Simulation summary

Q: What does r2SCAN+rVV10 give for TiBr4 adsorbed on bare CoSi2(111), ending in a Si-Co-Si trilayer (coverage 0.91 per nm², intact) (remark: partly dissociated, with a bond stretched by over 18%; at best metastable, as a reacted form is lower in r2SCAN+rVV10)?
A: The shortest Ti(adsorbate)-Si(surface) bond length is 2.87 Å, the shortest Br(adsorbate)-Co(surface) bond length is 2.61 Å, the shortest Br(adsorbate)-Si(surface) bond length is 2.45 Å, the shortest Ti(adsorbate)-Co(surface) bond length is 2.38 Å and the largest change in bromine-titanium bond length on adsorption is 0.575 Å.

Task: estimate the rev-vdW-DF2 result for TiI3 adsorbed on Si-terminated TiSi(210) (axes b < c < a).
Answer: shortest adsorbate-to-substrate Ti–Si bond distance 2.51 Å, shortest bond between an Ti atom of the adsorbate and an Ti atom of the surface 3.19 Å, shortest adsorbate-to-substrate I–Ti bond distance 2.86 Å and largest Ti-I bond length inside the adsorbate 2.77 Å

Q: What does rev-vdW-DF2 give for Ti(N(CH3)2)4 adsorbed on Si-terminated C54-TiSi2(111) precovered with 8.8 Si per nm² (1.82 nm² cell) (remark: the search may have missed a lower arrangement of the layer)?
A: The shortest adsorbate-to-substrate Ti–Si bond distance is 2.82 Å, the shortest adsorbate-to-substrate N–Si bond distance is 1.89 Å, the largest Ti-N bond length inside the adsorbate is 2.21 Å and the largest C-N bond length inside the adsorbate is 1.49 Å.

Task: estimate the rev-vdW-DF2 result for TiF4 on Si/Ti-terminated Ti5Si3(0001) (remark: the program warned about an electronic state).
Answer: shortest adsorbate-to-substrate Ti–Si bond distance 2.46 Å, shortest bond between an Ti atom of the adsorbate and an Ti atom of the surface 2.88 Å, shortest adsorbate-to-substrate F–Ti bond distance 2.07 Å and largest Ti-F bond length inside the adsorbate 2.28 Å

Q: What does r2SCAN+rVV10 give for the TiF4/NiSi(010) adsorption system, bare substrate, Pnma axes with b < a and b < c (molecularly adsorbed at 0.89 per nm²) (remark: partly dissociated, with a bond stretched by over 18%; the thin slab distorts; the surface is metastable, as it has a lower form)?
A: The shortest Ti(adsorbate)-Si(surface) bond length is 2.56 Å, the shortest F(adsorbate)-Ni(surface) bond length is 2.02 Å, the shortest F(adsorbate)-Si(surface) bond length is 1.71 Å and the largest change in titanium-fluorine bond length on adsorption is 0.414 Å.